DFT results

Calculations on the V_C-O_C complex in 4H-silicon carbide (C(h) and C(k) sites, total magnetization 1 μ_B (q = +1) and 0 μ_B (q = 0)) with DD-r2SCAN + one-dimensional multiphonon theory with HSE06 coupling (remark: from an extrapolated curve; other routes probably dominate; such values missed their lab check badly, and real capture can be far faster) yield a direct multiphonon hole capture cross-section at 300 K, charge state 0 of 1.6e-21 cm².